Calculations on the initial uptake of MoOCl4 after the inhibitor aniline (100 Pa; a layer with a one-molecule gap in each cell wherever it stays) on pair of bare W(110) and, as its reference, amorphous SiO2 with 4.1 OH/nm² (precursor at 10 Pa) with transition-state theory on r2SCAN+rVV10 (no better than guessing on published processes) (remark: this method missed its lab check on sticking probabilities; first steps on ideal surfaces, not a film's selectivity; one patch of a glass that a learned potential made; the slab has a lower form; this approach missed its lab check on selectivity; uptake on W(110) may be too high) yield a log10 of the W(110)/SiO2 uptake rate ratio at 250 °C of 1.2, a log10 of the W(110)/SiO2 uptake rate ratio at 400 °C of 1.8 and a log10 of the W(110)/SiO2 uptake rate ratio at 550 °C of 2.3.